Calculated properties

At the transition-state theory on rev-vdW-DF2 on r2SCAN+rVV10 geometries level, one H2S molecule on free-standing graphene with a six-atom hole (one ring) whose 6 rim atoms each carry one H (remark: not checked against measurements; rough, by a factor of ten or more; no tunnelling) shows a log10 of the number of permeation-barrier crossings per pore per second from feed gas at 1 bar and 25 °C of -44.1 and a log10 of the number of permeation-barrier crossings per pore per second from feed gas at 1 bar and 400 °C of -17.3. According to transition-state theory on HSE06-D3(BJ) on r2SCAN+rVV10 geometries, one O2 molecule on freestanding O-doped porous monolayer h-BN (one N and the three adjacent atoms removed, O substituting for the 6 rim atoms) (remark: not checked against measurements; rough, by a factor of ten or more; no tunnelling) has a log10 of the number of permeation-barrier crossings per pore per second from feed gas at 1 bar and 25 °C of -5.8 and a log10 of the number of permeation-barrier crossings per pore per second from feed gas at 1 bar and 400 °C of 0.2.